Computed values

tetragonal Sn<sub>2</sub>TeSe (No. 123) was studied in LDA, where its cell volume per atom equals 29 Å³/atom.
rhombohedral Cd<sub>4</sub>SnS<sub>4</sub>Se (No. 160) was studied in GGA-PBEsol, where its cell volume per atom equals 21 Å³/atom.